At the OFR2 level, In<sub>3</sub>Pd<sub>6</sub>Sn<sub>5</sub> in Cm, no. 8 (remark: doubtful: it includes the strain energy of another functional's geometry) shows a formation energy of -0.44 eV per atom.

At the DFT (LDA) level, ScZrSi in P-62m shows a density of states within about 0.4 eV of the Fermi level of 1.104 states/eV per atom.

According to hybrid DFT (HSE06), the (110) facet of As<sub>2</sub>Cs<sub>2</sub>In<sub>2</sub>O in C2/m, no. 12 (12.1 Å film) has a surface energy of 0.38 J/m².

At the hybrid DFT (HSE06) level, InGaTe in P3m1 shows a computed band gap of 0.00 eV.

At the DFT (PBEsol) level, CuPdSc in Cmcm, no. 63 shows a bulk modulus of 128 GPa.

According to DFT (PBEsol), the (100) facet of AlAsGaN in Pmn2<sub>1</sub>, no. 31 (5.2 Å film) has a computed band gap of 0.79 eV.

According to DFT (r2SCAN), Br<sub>5</sub>Na<sub>2</sub>Tl<sub>3</sub> in C2/m, no. 12 has a volume of 32.7 Å³ per atom.

According to DFT (PBEsol), MgAuP in P3m1 has a density of states within about 0.2 eV of the Fermi level of 0.199 states/eV per atom, a shear modulus (Hill average) of 18.79 GPa, a Young's modulus (Hill average) of 52.16 GPa, an elastic constant C11 of 124.6 GPa, an elastic constant C12 of 79.41 GPa and an elastic constant C13 of 33.00 GPa.

According to DFT (PBEsol), HfNZr<sub>4</sub> in P-1, no. 2 (remark: doubtful: it relaxed to a cell whose proportions differ from the given one's by over 8%; without LO-TO splitting) has a highest zone-center phonon frequency of 531 cm⁻¹.

At the HISS level, an isolated sheet of AgCNO in P2<sub>1</sub>/m, no. 11 (2 layers) shows a computed smallest direct gap of 5.133 eV and a hole mass (harmonic mean over directions) of 1.159 m_e.

According to r²SCAN+SOC, Si incorporated on the Al sublattice in Ag<sub>3</sub>Al<sub>2</sub>La in P6/mmm, no. 191 (1 in 12) has a density of states within about 0.4 eV of the Fermi level of 0.528 states/eV per atom.

At the hybrid DFT (HSE06) level, MnPt<sub>3</sub> in P6<sub>3</sub>/mmc, no. 194 shows a density of states within about 0.2 eV of the Fermi level of 0.456 states/eV per atom, a spin polarisation near the Fermi level of -5.64 % and a largest spin moment on one atom of 4.292 μB. Experiment gives MnPt3 (Pm-3m) an ordered moment of 3.72 μB (for Mn, Mn site, incompletely ordered alloy, polarized neutron diffraction).

According to PET-OMAD-S (machine-learned potential), InAlPSb in P21/m has a shear modulus (Hill average) of 21.39 GPa, a Young's modulus (Hill average) of 56.16 GPa, a Poisson's ratio (Hill average) of 0.313, a longitudinal speed of sound in a polycrystal of 3.796 km/s, a transverse speed of sound in a polycrystal of 1.981 km/s and an elastic Debye temperature of 234.0 K.

At the hybrid DFT (HSE06) level, the (010) surface of CaBiO2Cl in P21/m (8.2 Å film) shows an ionization potential of 6.54 eV.

At the hybrid DFT (HSE06) level, a (11-20)-cut slab of CuPY (about 8 Å thick (on the ordered crystal's own axes), with Co for the outermost Cu) shows a density of states within about 0.2 eV of the Fermi level of 0.238 states/eV per atom, a spin polarisation near the Fermi level of -31.53 % and a largest spin moment on one atom of 1.694 μB.

According to hybrid DFT (HSE06), a neutral missing O atom (site 3 of 5) in Hf<sub>2</sub>MgO<sub>5</sub> in Cmc2<sub>1</sub>, no. 36 (32-atom cell, from the pure elements) has a formation energy of 6.61 eV.

At the DFT (r2SCAN) level, the (100) facet of GaNi<sub>3</sub>Pt<sub>4</sub> in I4/mmm, no. 139 (3.8 Å film) shows a surface energy of 2.05 J/m².

At the DFT (LDA) level, the (110) facet of Al<sub>3</sub>CuNi<sub>4</sub> in P4/mmm, no. 123 (4.1 Å film) (remark: doubtful: it includes the strain energy of another functional's geometry) shows a surface energy of 2.07 J/m².

At the DFT (r2SCAN) level, the (001) facet of BaGe<sub>2</sub>In<sub>4</sub> in P4<sub>2</sub>/mnm, no. 136 (4.5 Å film) shows a mean distance to the nearest neighbour of 2.831 Å, a distance between the film's outermost nuclei of 2.635 Å and a shortest distance between two atoms of 2.732 Å.

At the DFT (PBEsol) level, the (010) surface of MgCdHg3Te5 in Imm2 (6.9 Å film) shows a surface energy of 0.25 J/m².

According to mTASK, B<sub>3</sub>Ca<sub>4</sub>O<sub>10</sub>Sm in Cm, no. 8 has a largest spin moment on one atom of 4.962 μB.

At the DFT (r2SCAN) level, Ta incorporated on the Pt sublattice in PtTe in R-3m, no. 166 (1 in 14) shows a density of states within about 0.4 eV of the Fermi level of 0.436 states/eV per atom.

According to DFT (LDA), Ca<sub>3</sub>HfN<sub>6</sub>Zr<sub>2</sub> in C2/m, no. 12 has a computed smallest direct gap of 0.682 eV.

At the rVV10 level, Cl substituting for O (site 1 of 5) in CoC14N2H18O5 in Pm (1 in 5) shows a net spin moment of the cell of 2 μB and a largest spin moment on one atom of 2.288 μB.